Computed values

We ran PBE on fcc Rh(001) (11.5 Å film) and found that its average nearest-neighbour interatomic distance is 2.669 Å, its extent of the slab's atomic coordinates along the surface normal is 9.420 Å and its minimum distance between any two atoms is 2.650 Å. We ran PBE+D3(BJ) on a sheet of SnMoSSe3 (space group Cm) (1 layer) and found that its average nearest-neighbour interatomic distance is 2.530 Å, its out-of-plane distance between the outermost atoms is 3.361 Å, its a is 6.700 Å and its lattice constant b is 13.05 Å. We ran PBE on the (11-20) surface of LaLuO3 (space group P3m1) (5.6 Å film) and found that its average nearest-neighbour interatomic distance is 2.171 Å, its extent of the slab's atomic coordinates along the surface normal is 4.602 Å and its minimum distance between any two atoms is 1.994 Å. When hexagonal Cd2Th(11-20) (space group P6/mmm, hexagonal) (15.1 Å film) is calculated with r2SCAN, the average nearest-neighbour interatomic distance is 3.067 Å, the extent of the slab's atomic coordinates along the surface normal is 13.02 Å and the minimum distance between any two atoms is 2.892 Å.